DFT results

Sc₄As₃S (Cmmm, no. 65), In(Sc) center (next to 4 As and 2 S), substitution level 1/16; r²SCAN; substitution energy 3.9 eV
tungsten diarsenide (C2/m, no. 12), Y(W) center, substitution level 1/12; HSE; substitution energy -1.3 eV
HgSbP (P3m1, no. 156), S(Sb) center, substitution level 1/9; HSE (remark: doubtful: it includes the strain energy of another functional's geometry); substitution energy 1.1 eV
MgY₂Te₄ (I4₁/amd, no. 141), Se(Te) center, substitution level 1/16; r²SCAN; substitution energy -0.7 eV
YB6 (Pm-3m), Ir substituting for Y, 1 in 4; GGA-PBEsol; substitution energy 5.2 eV
AgAsS (Pnma, no. 62), Se(As) center, substitution level 1/8; PET-OMat-S (machine-learned potential); substitution energy 0.6 eV
ordered Cd₀.₂₅Hg₀.₂₅Zn₀.₅S (P4̄2m, no. 111), Ag(Zn) center, substitution level 1/8; HSE (remark: doubtful: it includes the strain energy of another functional's geometry); substitution energy 2.8 eV
scandium monotelluride (P6₃/mmc, no. 194), Mn(Sc) center, substitution level 1/16; HSE; substitution energy 1.4 eV
UNi₄Zn (F4̄3m, no. 216), Co(Ni) center, substitution level 1/16; optPBE-vdW; substitution energy 0.2 eV
pentatitanium trisilicide (P6₃/mcm, no. 193), In(Si) center, substitution level 1/12; GGA-PBEsol; substitution energy 2.3 eV
ordered AlAs₀.₁₂₅Sb₀.₈₇₅ (P3m1, no. 156), Se(Sb) center (site 2 of 7), substitution level 1/21; r²SCAN (remark: doubtful); substitution energy 0.0 eV
cubic perovskite SrFeO3 (Pm-3m), B substituting for O, 1 in 24; GGA-PBEsol (remark: doubtful); substitution energy 0.5 eV
Ca₃Mg₂Al₇ (C2/m, no. 12), Hg(Al) center (6-fold site), substitution level 1/21; OFR2 (remark: doubtful: it includes the strain energy of another functional's geometry); substitution energy 0.0 eV
SrIn6Ga2 (P4/mmm), Zn substituting for Ga, 1 in 8; GGA-PBEsol; substitution energy 0.1 eV
Ga₅AlNP₅ (Pm, no. 6), Cd(Ga) center (site 4 of 5), substitution level 1/10; LDA (remark: doubtful: it includes the strain energy of another functional's geometry); substitution energy 1.5 eV
phi-AgIn₂ (I4/mcm, no. 140), Ca(In) center, substitution level 1/16; PET-OMAD-S (machine-learned potential); substitution energy -1.2 eV